Computed values

Zn₃MgTe₄ (I4̄2m, No. 121) by DFT-PBEsol => a-axis length 6.166 angstrom, c lattice constant 12.31 angstrom
antifluorite Li₂O by DFT-PBE => a-axis length 4.626 angstrom, mass density 2.005 g/cm³, mean nearest-neighbour distance 2.003 angstrom, mean nearest-neighbour (NN) distance of oxygen for a coordination number of 8 2.003 angstrom; vs measured: a = 4.57 Å (room temperature or extrapolated to static limit), density = 2.013 g/cm³ (CaF2 type)
SnZnCTe (R3m, No. 160) by DFT-PBEsol => a-axis length 3.817 angstrom, c lattice constant 20.16 angstrom, mass density 6.339 g/cm³, mean nearest-neighbour distance 2.210 angstrom, shortest interatomic distance 2.002 angstrom
K₂ClBr (R3̄m, No. 166) by DFT (LDA) => a-axis length 4.402 angstrom, c lattice constant 21.62 angstrom, mass density 2.657 g/cm³, mean nearest-neighbour distance 3.090 angstrom, shortest interatomic distance 3.063 angstrom
Ga₃InAs₃Sb (Cm, No. 8), C on the As site (next to 2 Ga and 2 In), 16.7% C by DFT-PBEsol => a-axis length 13.43 angstrom, lattice constant b 4.022 angstrom, c lattice constant 7.074 angstrom, average bond length at the dopant site (4 nearest neighbors) 2.096 angstrom, volume change per atom -7.486 %
KS (P6̄2m, No. 189) by DFT-PBE => a-axis length 8.563 angstrom, c lattice constant 5.901 angstrom; vs measured: a = 8.49, c = 5.84 Å (Na2O2 type, X-ray diffraction)
YKS₂ (R3̄m, No. 166), As on the S site, 25% As by DFT-PBE => a-axis length 4.018 angstrom, c lattice constant 23.13 angstrom, average bond length at the dopant site (3 nearest neighbors) 2.992 angstrom, volume change per atom 2.995 %
ZnSn₃O₄ (P1̄, No. 2) by DFT-PBEsol => a-axis length 5.943 angstrom, lattice constant b 5.985 angstrom, c lattice constant 7.946 angstrom, mass density 5.883 g/cm³, mean nearest-neighbour distance 2.087 angstrom, mean nearest-neighbour (NN) distance of zinc for a coordination number of 4 2.003 angstrom